First-principles data

the reaction AlCl2* → AlCl* + Cl* on Rh(111) / harmonic transition-state theory on rev-vdW-DF2 (remark: this method missed its lab check on barriers) / log10 of the forward rate constant in s⁻¹ (200 °C): 10.6 / log10 of the forward rate constant in s⁻¹ (300 °C): 11.0 / log10 of the forward rate constant in s⁻¹ (400 °C): 11.2 / log10 of the backward rate constant in s⁻¹ (300 °C, per site at unit coverages): 9.3
process e⁻ + BH3(OH2) → BH2(OH2)⁻ + H (DEA, gas phase, product anion as loosely associated fragments) / PBE0-D3(BJ)//ωB97X-D3(BJ) (remark: not checked against measurements) / thermochemical threshold energy at 0 K: 0.90 eV
the reaction Co(acac)* → Co(CH3C(O)CHC(CH2)O)* + H* on Co(0001), acac: acetylacetonate / harmonic transition-state theory on optB88-vdW//rev-vdW-DF2 (remark: the same calculation in rev-vdW-DF2 missed its lab check on barriers) / log10 of the forward rate constant in s⁻¹ (200 °C): 9.0 / log10 of the forward rate constant in s⁻¹ (300 °C): 9.7 / log10 of the forward rate constant in s⁻¹ (400 °C): 10.2 / log10 of the backward rate constant in s⁻¹ (300 °C, per site at unit coverages): 7.0
β-Si3N4(0001) with 6.0 F and 6.0 NH per nm², band of the N-H stretch of NH bonded to two Si (9 modes per cell), simulation cell of 1.5 nm² / rev-vdW-DF2 (remark: not checked against measurements) / infrared intensity (per cell, field normal to the surface): 140 km/mol
Al (space group Fm-3m), under a constant hydrostatic pressure of 4 GPa, in tension along [111], other stresses relaxed, stress and strain counted from the hydrostatic state / DFT (PBEsol) (remark: past the first instability in r2SCAN) / true tensile stress (at 17.5% tensile strain): 13.2 GPa / true tensile stress (at 20% tensile strain): 14.1 GPa / true tensile stress (at 22.5% tensile strain): 14.7 GPa / true tensile stress (at 25% tensile strain): 15.1 GPa / true tensile stress (at 27.5% tensile strain): 15.5 GPa / true tensile stress (at 30% tensile strain): 15.7 GPa
star-C4 adsorbed on Ni/Si-terminated NiSi(111), star-C4: three bare carbon atoms around a fourth / optB88-vdW//rev-vdW-DF2 (remark: the same calculation in rev-vdW-DF2 missed its lab check; the surface itself rearranges) / formation energy (against CH4(g) and H2(g)): 8.14 eV
W(110) with 0.9 F per nm² on its terrace, etch step *WO2 + *F → WO2F(g) (the W is an adatom, and takes F from the terrace), 1.13 nm² cell / rev-vdW-DF2//r²SCAN+rVV10 (remark: not checked against measurements) / reaction energy (to the adsorbed products, before desorption): -0.15 eV
CHCHCHCH(C)O on the (111) surface of molybdenum / r²SCAN+rVV10//rev-vdW-DF2 (remark: the same calculation in rev-vdW-DF2 missed its lab check) / formation energy (against CH4(g), H2O(g) and H2(g)): 3.96 eV
wurtzite AlN with Mg on 4.17% of the cation sites and Ta on 2.08% of the cation sites, stress-free, one quasi-random Al45Mg2TaN48 cell, uniform polarization reversal through the layered hexagonal structure / DFT-LDA (remark: not checked against measurements) / switching barrier: 161.8 meV per formula unit / energy of the reversed state relative to the start, with the dopants left in place: 1.2 meV per formula unit / spontaneous polarization (half the charge switched along c): 133.3 μC/cm²
diffusion of the Co vacancy in bulk B20 CoSi / RPBE (remark: the same calculation in r2SCAN missed its lab check; the saddle's electronic state is unsure) / migration barrier: 3.02 eV
bare Cu(111) slab, reaction Hf(OtBu)4 → C16H35HfO4* + H* (by C-H scission; Hf(OtBu)4 = tetrakis(tert-butoxo)hafnium) at a full inhibitor layer of butylphosphonic acid (bound by BuPO3H2 → PC4H10O3* + ½ H2; 5.4 per nm²), less one molecule per cell,, surface cell area 1.48 nm², p = 10 Pa / transition-state theory on r²SCAN+rVV10 (remark: not checked against measurements; a surface atom is drawn up, over an unknown barrier; from a constrained structure, not a true saddle; the inhibitors move aside, over an unknown barrier; the reference layer relaxed to a lower form; with estimated vibrations) / log10 of the prefactor of the reaction from the adsorbed state in s⁻¹ (250 °C): 11.6 / log10 of the rate constant of the reaction from the adsorbed state in s⁻¹ (250 °C): -19.3
bare amorphous InGaZnO4, surface Zn atom (bonded to 3 O, and to O of the adsorbate; 2.7 Å below the adsorbate-free surface's top heavy atom) beside intact adsorbed H2O2, coverage 0.86 per nm² / PBEsol ΔSCF on r²SCAN+rVV10 geometries (remark: its lab check passed, but had no case like this; one small patch, and a learned potential made the glass; at best metastable, as a reacted form is lower) / core-level Zn 2p3/2 binding-energy shift (relative to the substrate's own line): 0.14 eV
gas-phase reaction WF6 + cyclo[CH2SiH2CH2SiH2] → W(CH2SiH2CH2SiH2F)F5, second reactant: a molecular model of a carbosilane ring of two Si; surface modeled: a low-k organosilicate / transition-state theory with Eckart tunneling on PW6B95-D3(BJ)//ωB97X-D3(BJ) (remark: not checked against measurements) / log10 of the rate constant in cm³ molecule⁻¹ s⁻¹ (100 °C, high-pressure limit): -34.3 / log10 of the rate constant in cm³ molecule⁻¹ s⁻¹ (200 °C, high-pressure limit): -30.2 / log10 of the rate constant in cm³ molecule⁻¹ s⁻¹ (300 °C, high-pressure limit): -27.5 / log10 of the rate constant in cm³ molecule⁻¹ s⁻¹ (400 °C, high-pressure limit): -25.6
solid C8H18Br4Si2 (SMILES CC(C)(C)[Si](Br)(Br)[Si](Br)(Br)C(C)(C)C), crystal of discrete molecules packed in P-1, 1 f.u. in the primitive cell / r²SCAN-D4//rev-vdW-DF2 (remark: the same calculation in rev-vdW-DF2 missed its lab check on differences between like compounds) / static sublimation energy (no vibrations): 90.2 kJ/mol / sublimation enthalpy at 298 K: 86.3 kJ/mol / D4 dispersion part of the static sublimation energy: 61.8 kJ/mol
interstitial N at the coincidence interface of Al-terminated θ-CuAl2(001) with Ti(0001), energetically most stable site, one solute per 1.08 nm², matched 3:15 in surface cells, 15° rotated, Ti at 0.1% and -3.6% strain / r2SCAN meta-GGA (remark: an idealized interface, with no sites tried inside the Ti; the partner has distorted; the host has moments that may be an artifact; the interface was relaxed in a higher electronic state) / shortest N-Al distance from the solute: 2.01 Å / shortest N-Ti distance from the solute: 2.03 Å / Voronoi volume of the N solute: 9.0 Å³
(2×1)-reconstructed germanium (100) surface with one chlorine atom bonded to each dimer atom, recoil ejection of GeCl from the surface, individual trajectory after a 6.496 eV surface-normal kick toward the vacuum on GeCl as a whole, linked to the slab by 3 Ge–Ge bonds, its Ge located 2.03 Å below the uppermost atom, 1.28 nm² cell at 0 K / r²SCAN molecular dynamics / kinetic energy of the GeCl along the normal (at 15.89 fs): 5.70 eV / kinetic energy of the GeCl along the normal (at 32.88 fs): 4.05 eV / kinetic energy of the GeCl along the normal (at 52.23 fs): 2.80 eV / kinetic energy of the GeCl along the normal (at 79.9 fs): 2.14 eV / kinetic energy of the GeCl along the normal (at 106.51 fs): 1.71 eV / kinetic energy of the GeCl along the normal (at 133.06 fs): 1.33 eV
bare Ru(0001), tetrakis(dimethylamido)hafnium adsorbed on a full inhibitor layer of butanoic acid (bound by nPrCOOH → C4H7O2* + ½ H2; 6.3 per nm²), less one molecule per cell,, 1.57 nm² cell / rev-vdW-DF2//r²SCAN+rVV10 (remark: not checked against measurements) / molecular adsorption energy (negative if bound): -0.49 eV
Si3N4 on the polar faces of GaN, N atom (bonded to 3 Si at 1.72 to 1.80 Å; 3.0 Å from the defect's centre; 4.2 Å into the amorphous Si3N4 from the interface at the Ga face (0001) of GaN) at an N vacancy (charge -1; 5.1 Å into the amorphous Si3N4 from the interface at the Ga face (0001) of GaN) in a stack / HSE06 ΔSCF (remark: atoms' shifts narrowly missed their lab check; one small model of the interface; includes a wider rearrangement of the stack; includes this model's interface dipole) / core-level N 1s binding-energy shift (relative to the mean line inside the GaN without the defect): -0.93 eV
the gas-phase dissociative electron attachment e⁻ + c-C4H2F4 → C4HF4 (SMILES FC1(F)[C]=CC1(F)F) + H⁻, parent molecule: 3,3,4,4-tetrafluorocyclobutene / r²SCAN-D4//ωB97X-D3(BJ) (remark: not checked against measurements) / thermochemical threshold energy at 0 K: 4.07 eV
aqueous [La(NO3)(H2O)7]²⁺, square antiprismatic, singlet, ligand bound by 1 O; ligand, in any protonation state: nitrate / ωB97M-V/SMD//B3LYP-D4 with no outer waters / Wiberg bond order from La to the ligand's O: 0.27 / lowest Wiberg bond order from La to water: 0.26 / highest Wiberg bond order from La to water: 0.27
an adlayer of atomic F on Si-terminated Mo3Si(110), 1.35 nm² cell / rev-vdW-DF2 (remark: not checked against measurements; the surface itself rearranges; at best metastable in rev-vdW-DF2; may be far too high, as forms that rebuild the surface were set aside) / mean formation energy per adsorbate (20.0 per nm², against F2(g)): -3.47 eV
gas-phase reaction Al(NEtMe)3 + H2S → Al(NEtMe)2(SH) + HNEtMe / ωB97M(2)//PBE0-D3(BJ) (remark: not checked against measurements) / reaction enthalpy at 298 K: -32.4 kJ/mol
bixbyite In2O3 (space group Ia-3), Zn on In's site next to a vacancy of In, charge -1, spin 1/2, on the In site with 6 O at a mean 2.18 Å and the In site with 6 O at a mean 2.19 Å, about C1 symmetry, nucleus: O with 1 O at 1.31 Å and 1 In at 2.47 Å, with the most spin / HSE06 hybrid DFT / net p spin on the atom (in its PAW sphere): 0.456 electrons
alpha-quartz SiO2 (space group P3221), P on Si's site next to a vacancy of O, charge +1, atom: O with 1 P at 1.56 Å and 1 Si at 1.69 Å, 1.6 Å from the defect / r2SCAN meta-GGA / Bader charge of O (ground state): -1.57 e / change in the Bader charge of O (from the perfect crystal): 0.05 e